Computed values

## monoclinic CuAl$_3$ (010) (space group C2/m), t$_{film}$ = 5.6 Å
DFT (PBE) results
remark: doubtful: it includes the strain energy of another functional's geometry
surface energy: 1.0 J/m²

## orthorhombic ordered GaP$_{0.4}$As$_{0.4}$Sb$_{0.2}$ (100) (space group Imm2), t$_{film}$ = 8.0 Å
HSE06+D3(BJ)-ATM results
ionization potential: 5.1 eV